First-principles data

At the TASK level, H interstitial (H_i) near the interface, nitrided SiO2 on 4H-SiC polar faces (4.7 Å into the 4H-SiC from interface 2, the C face, (000-1), of 4H-SiC against nitrided SiO2, bonded to 1 C at charge +1, bonded to 4 Si at charge -1) (remark: one site in one model; a metastable level in HSE06; the same calculation in HSE06 missed its lab check) shows a transition level above valence band of 4H-SiC (+1/0) of 2.18 eV.